Simulation summary

Compound	Space group	Method	Enthalpy of formation [eV/atom]
cubic ThSn	Fm-3m	DFT-PBE	-0.49
trigonal Ba₂IrGa	P-3m1	DFT-r2SCAN	-0.48